With mBJ, we obtain for In<sub>4</sub>AlPAs<sub>4</sub> [Cm, monoclinic] a calculated E<sub>g</sub>^dir of 1.020 eV.

With PBE, we obtain for B2 RuAl [Pm-3m] an average DOS within approximately ±0.2 eV of the Fermi level of 0.799 states/eV per atom and a Fermi-surface average of v<sub>F</sub> of 5.530 10⁵ m/s.

Calculations on RhAuCd<sub>4</sub> [I422, tetragonal] with PBEsol yield a theoretical density of 10.54 g cm⁻³, an average nearest-neighbor distance ⟨d<sub>NN</sub>⟩ of 2.778 angstrom, a unit-cell parameter a of 6.478 angstrom, a cell parameter along the c axis of 5.630 angstrom and a mean Cd-site bond distance (CN = 15) of 3.236 angstrom.

With PBE+D3(BJ), we obtain for Zr3TaSe8 [P2/m] a ΔH<sub>f</sub> of -1.20 eV/atom.

With PET-OMAD-S (machine-learned potential), we obtain for MoAl<sub>2</sub> [I4<sub>1</sub>/amd, tetragonal] (+2% isotropic strain within the (001) plane) a volume per atom of 15.1 Å3/atom.

Calculations on Co<sub>2</sub>PtAl [Pmmm, orthorhombic] (+1.6% isotropic strain within the (100) plane) with PBEsol yield an average DOS within approximately ±0.2 eV of the Fermi level of 1.208 states/eV per atom, a Fermi-surface average of v<sub>F</sub> of 2.280 10⁵ m/s, a spin polarisation in the vicinity of the Fermi level of -64.96 %, a max. atomic spin moment m<sub>s</sub> of 1.179 Bohr magnetons, a ΔE vs. the undeformed cell of 8.227 meV/atom and a mean in-plane stress σ<sub>∥</sub> (positive = tensile) of 6.611 GPa.

Calculations on Mo<sub>2</sub>S<sub>3</sub>Se [P3m1, trigonal] with PBE0@PBE yield a calculated E<sub>g</sub>^dir of 2.482 eV.

With PET-OMAD-S (machine-learned potential), we obtain for MgZnO<sub>2</sub> [P4mm, tetragonal] (-1.5% axial strain in the [001] direction) a volume per atom of 9.5 Å3/atom.